Computed values

zinc-blende GaAs (space group F-43m), N on As's site next to a vacancy of As, charge 0, spin 1/2, about C1 symmetry, nucleus: As with 4 Ga at 2.43 to 2.56 Å, 2.56 Å from the atom with the most spin; DD-PBE0 on HSE06 geometries (remark: this charge is never the stable one); quadrupole coupling eQVzz/h of ⁷⁵As: 25.7 MHz; net spin on the atom (in its Voronoi cell): 0.069 electrons